- Ba<sub>2</sub>CaMoO<sub>6</sub> [Fm-3m, cubic]: DFT (r2SCAN) ρ<sub>calc</sub> 5.70 g/cm^3, E<sub>compound</sub> − E<sub>competing</sub> phases -47 meV atom⁻¹, energy of cohesion 5.82 eV/atom
- Ti<sub>2</sub>NbAu<sub>2</sub>B<sub>4</sub> [P-3m1, trigonal]: DFT (r2SCAN) ρ<sub>calc</sub> 9.78 g/cm^3, E<sub>compound</sub> − E<sub>competing</sub> phases 82 meV atom⁻¹, energy of cohesion 5.99 eV/atom, electronic DOS g(E<sub>F</sub>) 0.46 per eV per atom
- Y<sub>2</sub>Mg<sub>3</sub>N<sub>4</sub> [P6<sub>3</sub>/mmc, hexagonal]: DFT (r2SCAN) ρ<sub>calc</sub> 4.20 g/cm^3, E<sub>compound</sub> − E<sub>competing</sub> phases 39 meV atom⁻¹, energy of cohesion 4.96 eV/atom
- MnCoAs [Pnma, orthorhombic]: DFT (r2SCAN) ρ<sub>calc</sub> 7.87 g/cm^3, E<sub>compound</sub> − E<sub>competing</sub> phases 37 meV atom⁻¹, energy of cohesion 3.90 eV/atom, electronic DOS g(E<sub>F</sub>) 0.25 per eV per atom
- EuF2 [Pnma]: DFT (r2SCAN) ρ<sub>calc</sub> 7.15 g/cm^3, E<sub>compound</sub> − E<sub>competing</sub> phases 6 meV atom⁻¹, energy of cohesion 5.40 eV/atom [experiment: EuF2 (Fm-3m): density = 6.495 g/cm³ (293 K)]
- Cs<sub>2</sub>Ba<sub>25</sub>Ti<sub>2</sub>O<sub>28</sub> [P4mm, tetragonal]: r2SCAN+rVV10 ρ<sub>calc</sub> 5.18 g/cm^3, energy of cohesion 5.35 eV/atom
- Pb<sub>2</sub>ZrO<sub>6</sub> [Pbcn, orthorhombic]: DFT (r2SCAN) ρ<sub>calc</sub> 8.35 g/cm^3, E<sub>compound</sub> − E<sub>competing</sub> phases 23 meV atom⁻¹, energy of cohesion 5.02 eV/atom
- La<sub>16</sub>Al<sub>7</sub>N<sub>12</sub> [P-3m1, trigonal]: DFT (LDA) ρ<sub>calc</sub> 6.30 g/cm^3, E<sub>compound</sub> − E<sub>competing</sub> phases 77 meV atom⁻¹, electronic DOS g(E<sub>F</sub>) 0.38 per eV per atom
- In4GeS8 [F-43m]: DFT (r2SCAN) ρ<sub>calc</sub> 4.40 g/cm^3, E<sub>compound</sub> − E<sub>competing</sub> phases 125 meV atom⁻¹, energy of cohesion 3.41 eV/atom, electronic DOS g(E<sub>F</sub>) 0.12 per eV per atom
- CaYPd<sub>6</sub>B [F-43m, cubic]: DFT (r2SCAN) ρ<sub>calc</sub> 8.99 g/cm^3, E<sub>compound</sub> − E<sub>competing</sub> phases -25 meV atom⁻¹, energy of cohesion 4.91 eV/atom, electronic DOS g(E<sub>F</sub>) 0.23 per eV per atom
- Mg2InVN4 [I-42m]: r2SCAN+rVV10 ρ<sub>calc</sub> 4.41 g/cm^3, E<sub>compound</sub> − E<sub>competing</sub> phases 41 meV atom⁻¹, energy of cohesion 4.69 eV/atom
- ScAl<sub>3</sub>O<sub>6</sub> [R-3, rhombohedral]: DFT (r2SCAN) ρ<sub>calc</sub> 3.98 g/cm^3, energy of cohesion 6.57 eV/atom